## Re2Nb3Sc (No. 8), Zr substituting for Sc, substitution level 1/6
PET-OMat-S (machine-learned potential) results
substitution energy E_sub: -0.19 eV

## Al4Li5 (No. 12), Ge substituting for Al (next to 3 Al and 11 Li), substitution level 1/32
r2SCAN results
substitution energy E_sub: -0.38 eV

## rock-salt TiN (Fm-3m), C substituting for N, 1 in 16
PBE results
remark: doubtful
substitution energy E_sub: 1.50 eV

## SiGe (R-3m), As substituting for Ge, under -1% of biaxial strain in the (0001) plane ({111} on the underlying cubic axes), 1 in 14
PBE results
remark: doubtful: it includes the strain energy of another functional's geometry
substitution energy E_sub: 0.43 eV

## Sn3ZrS8 (No. 166), Se substituting for S (next to 3 Sn), substitution level 1/16
BLYP results
remark: doubtful: it includes the strain energy of another functional's geometry
substitution energy E_sub: 0.05 eV

## NbKO3 (No. 99), Ba substituting for K, substitution level 1/8
PBE results
remark: doubtful: it includes the strain energy of another functional's geometry
substitution energy E_sub: -2.02 eV

## Hf6CN5 (No. 164), O substituting for N (site 1 of 3), substitution level 1/15
PBE results
substitution energy E_sub: -1.30 eV

## Sn5Ge3Si2 (No. 8), Sb substituting for Sn (next to 4 Sn), substitution level 1/15
LDA results
substitution energy E_sub: 0.38 eV